Simulation summary

According to GGA-PBEsol, GaAl4As5 [Imm2] has an E_form of -0.41 eV atom⁻¹.
At the GGA-PBE level, RbLiTa2O6 [R3m] (remark: doubtful: it includes the strain energy of another functional's geometry) shows an E_form of -2.55 eV atom⁻¹.
At the MACE-MPA-0 (machine-learned potential) level, Hf3Ta [Pmm2] shows an E_form of 0.11 eV atom⁻¹.
According to GGA-PBEsol, CaHfAl5Sb5 [Cm] has an E_form of -0.17 eV atom⁻¹.
At the LDA level, LiCaPb2 [F-43m] (remark: doubtful: it includes the strain energy of another functional's geometry) shows an E_form of -0.31 eV atom⁻¹.
According to RPBE, HfTa3 [P-6m2] has an E_form of 0.28 eV atom⁻¹.
At the PET-OMat-S (machine-learned potential) level, ordered In0.4Al0.6As [R3m] shows an E_form of -0.35 eV atom⁻¹.
Experiment gives LiF (cubic, Fm-3m) a formation enthalpy of -612.1 kJ/mol (298 K). At the GGA-PBEsol level, LiF [Pm-3m] shows an E_form of -2.67 eV atom⁻¹.